DFT results

amorphous In-Ga-Zn oxide (In:Ga:Zn = 5:1:6), 90 O atoms, defect-free, quenched sample 7 | HSE06 on r2SCAN geometries (remark: such values missed their lab check; a learned potential made the glass) | mean absolute ¹⁷O quadrupolar coupling constant C_Q over all sites 3.20 MHz | mean absolute ¹⁷O quadrupolar coupling constant C_Q over the 20 sites coordinated by 3 metal atoms 4.65 MHz | mean absolute ¹⁷O quadrupolar coupling constant C_Q over the 69 sites coordinated by 4 metal atoms 2.80 MHz
amorphous In-Ga-Zn oxide (In:Ga:Zn = 3:1:1), 98 O atoms, defect-free, quenched sample 8 | r2SCAN (remark: such values missed their lab check; a learned potential made the glass) | mean absolute ¹⁷O quadrupolar coupling constant C_Q over all sites 3.56 MHz | mean absolute ¹⁷O quadrupolar coupling constant C_Q over the 42 sites coordinated by 3 metal atoms 4.72 MHz | mean absolute ¹⁷O quadrupolar coupling constant C_Q over the 53 sites coordinated by 4 metal atoms 2.66 MHz
amorphous InGaZnO_x (In/Ga/Zn molar ratio 1/1/2), 90 O atoms, pristine, quenched model 7 | r2SCAN (remark: such values missed their lab check; a learned potential made the glass) | mean absolute ¹⁷O quadrupolar coupling constant C_Q over all sites 3.54 MHz | mean absolute ¹⁷O quadrupolar coupling constant C_Q over the 40 sites coordinated by 3 metal atoms 4.83 MHz | mean absolute ¹⁷O quadrupolar coupling constant C_Q over the 49 sites coordinated by 4 metal atoms 2.48 MHz
amorphous In-Ga-Zn oxide (In:Ga:Zn = 2:3:1), 102 O atoms, defect-free, quenched sample 6 | HSE06 on r2SCAN geometries (remark: such values missed their lab check; a learned potential made the glass) | mean absolute ¹⁷O quadrupolar coupling constant C_Q over all sites 4.26 MHz | mean absolute ¹⁷O quadrupolar coupling constant C_Q over the 68 sites coordinated by 3 metal atoms 5.06 MHz | mean absolute ¹⁷O quadrupolar coupling constant C_Q over the 33 sites coordinated by 4 metal atoms 2.53 MHz
amorphous In-Ga oxide (In:Ga = 1:2), 108 O atoms, defect-free, quenched sample 3 | r2SCAN (remark: such values missed their lab check; a learned potential made the glass) | mean absolute ¹⁷O quadrupolar coupling constant C_Q over all sites 4.30 MHz | mean absolute ¹⁷O quadrupolar coupling constant C_Q over the 78 sites coordinated by 3 metal atoms 4.99 MHz | mean absolute ¹⁷O quadrupolar coupling constant C_Q over the 30 sites coordinated by 4 metal atoms 2.51 MHz
amorphous In-Ga mixed oxide with a molar In-to-Ga ratio of 1:1, 108 O atoms, pristine, quenched model 6 | HSE06 on r2SCAN geometries (remark: such values missed their lab check; a learned potential made the glass) | mean absolute ¹⁷O quadrupolar coupling constant C_Q over all sites 4.10 MHz | mean absolute ¹⁷O quadrupolar coupling constant C_Q over the 74 sites coordinated by 3 metal atoms 4.82 MHz | mean absolute ¹⁷O quadrupolar coupling constant C_Q over the 34 sites coordinated by 4 metal atoms 2.54 MHz
amorphous Ga-Zn mixed oxide with a molar Ga-to-Zn ratio of 1:2, 84 O atoms, pristine, quenched model 4 | HSE06 on r2SCAN geometries (remark: such values missed their lab check; a learned potential made the glass) | mean absolute ¹⁷O quadrupolar coupling constant C_Q over all sites 3.74 MHz | mean absolute ¹⁷O quadrupolar coupling constant C_Q over the 39 sites coordinated by 3 metal atoms 4.93 MHz | mean absolute ¹⁷O quadrupolar coupling constant C_Q over the 45 sites coordinated by 4 metal atoms 2.71 MHz
amorphous InGaZnO_x (In/Ga/Zn molar ratio 2/1/2), 91 O atoms, pristine, quenched model 6 | HSE06 on r2SCAN geometries (remark: such values missed their lab check; a learned potential made the glass) | mean absolute ¹⁷O quadrupolar coupling constant C_Q over all sites 3.52 MHz | mean absolute ¹⁷O quadrupolar coupling constant C_Q over the 39 sites coordinated by 3 metal atoms 4.73 MHz | mean absolute ¹⁷O quadrupolar coupling constant C_Q over the 52 sites coordinated by 4 metal atoms 2.62 MHz